Calculated properties

transition-state theory on r²SCAN+rVV10 gives the reaction [C5H7O2]* + MoO2Cl2 → Cl* + [C5H7O2]MoO2Cl* at a full inhibitor layer of acetylacetone (enol) (bound by Hacac → C5H7O2* + H*; 0.7 per nm²) on amorphous SiO2 with 4.1×10¹⁴ OH/cm² (1.45 nm² cell, gas at 10 Pa) (remark: not checked against measurements; one patch of a glass that a learned potential made; the slab has a lower form; with estimated vibrations) a base-10 logarithm of the Arrhenius A factor for reaction from the adsorbed precursor state in s⁻¹ at 400 °C of 12.4 and a log10[k(400 °C)/s⁻¹] for the adsorbed precursor state reacting of 1.3.
transition-state theory on r²SCAN+rVV10 predicts that the reaction [C5H7O2]* + Ru(EtCp)2 → EtCp* + [C5H7O2]Ru(EtCp) (Ru(EtCp)2 = bis(ethylcyclopentadienyl)ruthenium) at a full inhibitor layer of acetylacetone (enol) (bound by Hacac + NH2* → C5H7O2* + NH3; 3.4 per nm²), less one molecule per cell, on a-Si3N4 slab terminated by NH2 (4.3 nm⁻²) and NH (4.3 nm⁻²) (1.16 nm² cell, gas at 10 Pa) (remark: not checked against measurements; from a constrained structure, not a true saddle; its edge-sharing tetrahedra may be unusually reactive; one patch of a glass that a learned potential made; the slab has a lower form; with estimated vibrations) has a base-10 logarithm of the Arrhenius A factor for reaction from the adsorbed precursor state in s⁻¹ at 250 °C of 12.9 and a log10[k(250 °C)/s⁻¹] for the adsorbed precursor state reacting of -50.0.
transition-state theory on r²SCAN+rVV10 gives the reaction Ru(dmbd)(CO)3 → Ru(dmbd)(CO)2* + CO* (Ru(dmbd)(CO)3 = tricarbonyl(2,3-dimethylbutadiene)ruthenium) at a full inhibitor layer of aniline (bound by aniline → C6H6N* + ½ H2; 1.9 per nm²) on clean Ru(0001) (1.57 nm² cell, gas at 10 Pa) (remark: not checked against measurements; from a constrained structure, not a true saddle; the rate leaves out the wait in a deeper state, so may be far too fast; the top may be a constrained point on the way into the layer; with estimated vibrations) a base-10 logarithm of the Arrhenius A factor for reaction from the adsorbed precursor state in s⁻¹ at 250 °C of 12.1 and a log10[k(250 °C)/s⁻¹] for the adsorbed precursor state reacting of 8.4.
transition-state theory on r²SCAN+rVV10 gives the reaction [C5H14NSi]* + HfI4 → I* + [C5H14NSi]HfI3* at a full inhibitor layer of (dimethylamino)trimethylsilane (bound by SiMe3(NMe2) → SiC5H14N* + ½ H2; 2.0 per nm²) on clean W(110) (1.48 nm² cell, gas at 10 Pa) (remark: not checked against measurements; the top may be a constrained point on the way into the layer; with estimated vibrations) a base-10 logarithm of the Arrhenius A factor for reaction from the adsorbed precursor state in s⁻¹ at 250 °C of 12.9 and a log10[k(250 °C)/s⁻¹] for the adsorbed precursor state reacting of 2.6.